Computed values

rev-vdW-DF2 predicts that SnGeS2 (space group Pmc21) (remark: without LO-TO splitting) has a highest optical phonon frequency at Γ of 302 1/cm.
GGA-PBEsol gives HfAl2SrO6 (space group P4/mmm) a hole eff. mass (directional harmonic avg.) of 1.785 mₑ.
PET-MAD-S 1.6 (machine-learned potential) predicts that Al3AsSb2 (space group I-4m2) has a VRH shear modulus G of 31.93 GPa, a polycrystalline Young's modulus (Hill) of 80.34 GPa, a C11 of 102.1 GPa, a C12 of 22.01 GPa, a C13 of 41.38 GPa and a C33 of 84.60 GPa.
GGA-PBEsol predicts that Tl2Ga2SeTe3 (space group Pmm2) (at 4.5 GPa) has a density of electronic states g(E) within roughly 0.2 eV on either side of the Fermi level of 0.402 states/eV per atom.
Tersoff (force field) gives GeSi3 (space group P2/m) ([100] axis strained uniaxially by -1%) a volume of 21 A^3/atom.
GGA-PBEsol gives Ta2WMoP4 (space group P3m1) a density of electronic states g(E) within roughly 0.2 eV on either side of the Fermi level of 0.407 states/eV per atom.
GGA-PBE gives PtTiS4 (space group P2/m) (P = 1.5 GPa) (remark: doubtful: the gap is so narrow that the bands may be crossed or inverted) a calculated bandgap of 0.0 eV.
GGA-PBE predicts that 4H-SrMnO3 (space group P63/mmc) (remark: not the ground state) has a lattice constant a of 5.505 Å, a unit-cell edge length c of 9.187 Å, a theoretical density of 5.250 g/cm³, an avg. NN distance rNN of 2.076 Å, a shortest O–neighbor distance in the first coordination shell of 1.900 Å and a longest O–X distance (X = first-shell neighbor) of 1.917 Å. In experiments on it, a = 5.454, c = 9.092 Å (α, hexagonal four-layer, single crystal, X-ray diffraction).